Computed values

DFT (PBEsol) gives MgScPd4Ga2 (space group R-3m) a volume of 15.2 Å^3/atom.
mBEEF gives V7Pd (space group Im-3m, No. 229) a volume of 13.3 Å^3/atom.
HSE06 hybrid DFT gives Na2ThF6 (space group P321, No. 150) a volume of 13.4 Å^3/atom.
DFT (PBEsol) predicts that Mo7W2Ir3Pt3Al9 (space group P1, No. 1) has a volume of 14.9 Å^3/atom.